First-principles data

Compound; Symmetry; Theory; Cohesive energy by diffusion Monte Carlo [eV per atom]; observed
paratellurite (tellurium(IV) oxide); -; diffusion Monte Carlo on cohesion (with LDA's fixed nodes); 3.51; cohesive energy = 241.8 kcal/mol
NaBeP; P63/mmc; diffusion Monte Carlo on cohesion (with LDA's fixed nodes); 3.18; -
zinc-blende beryllium telluride; -; diffusion Monte Carlo on cohesion (with LDA's fixed nodes); 3.40; cohesive energy = 661 kJ/mol (heats of formation)
BaMgBeP2; P3m1; diffusion Monte Carlo on cohesion (with LDA's fixed nodes); 3.50; -
magnesium aluminium oxide spinel; -; diffusion Monte Carlo on cohesion (with LDA's fixed nodes); 6.09; cohesive energy = 6.101 eV per atom
KClO4; Pnma; diffusion Monte Carlo on cohesion (with LDA's fixed nodes); 2.77; -
KIO4; I41/a; diffusion Monte Carlo on cohesion (with LDA's fixed nodes); 2.88; -
AsCa3N; Pnma; diffusion Monte Carlo on cohesion (with LDA's fixed nodes); 3.89; -
As2Be2Mg; P-3m1; diffusion Monte Carlo on cohesion (with LDA's fixed nodes); 3.25; -
IO2; P21/c; diffusion Monte Carlo on cohesion (with LDA's fixed nodes); 2.23; -
HScSe; P-6m2; diffusion Monte Carlo on cohesion (with LDA's fixed nodes); 4.35; -
anti-Ruddlesden–Popper As2Ca4O; I4/mmm; diffusion Monte Carlo on cohesion (with LDA's fixed nodes); 4.18; -
Li4P4O8N4H4·4H2O; P-1; diffusion Monte Carlo on cohesion (with LDA's fixed nodes); 4.33; -
Cs2I2K2O; I4/mmm; diffusion Monte Carlo on cohesion (with LDA's fixed nodes); 2.79; -
F7K2Mg2Rb; I4/mmm; diffusion Monte Carlo on cohesion (with LDA's fixed nodes); 4.47; -
chloryl fluoride; Cm; diffusion Monte Carlo on cohesion (with LDA's fixed nodes); 1.96; -
phosphammite (H9N2O4P); -; diffusion Monte Carlo on cohesion (with LDA's fixed nodes); 3.89; -
orthorhombic perovskite lanthanum yttriate; -; diffusion Monte Carlo on cohesion (with LDA's fixed nodes); 7.28; -
BeO5Se2; C2; diffusion Monte Carlo on cohesion (with LDA's fixed nodes); 4.01; -
CaNa2O2; P-3m1; diffusion Monte Carlo on cohesion (with LDA's fixed nodes); 4.00; -
F6LiNaSi; P321; diffusion Monte Carlo on cohesion (with LDA's fixed nodes); 4.84; -
rubidium tetrafluoroaluminate; P4/mbm; diffusion Monte Carlo on cohesion (with LDA's fixed nodes); 5.00; -
Be2O5Y2; C2/c; diffusion Monte Carlo on cohesion (with LDA's fixed nodes); 6.71; -
anti-K2NiF4-type Ca4OSb2; -; diffusion Monte Carlo on cohesion (with LDA's fixed nodes); 4.00; -